Computed values

According to LDA (VWN), cobalt palladium germanide (CoPdGe2) in P21, no. 4 (biaxially strained by -3% in the (001) plane) has a calculated electronic band gap of 0.0 eV.
According to DFT-PBE, magnesium cadmium zinc sulfide (MgCd3Zn2S6) in P3m1, no. 156 (biaxially strained by +2% in the (0001) plane) has a directional harmonic mean hole mass ⟨1/mh*⟩⁻¹ of 0.416 m_0, a strain energy per atom of 5.405 meV per atom and an average in-plane stress (tensile positive) of 1.956 GPa.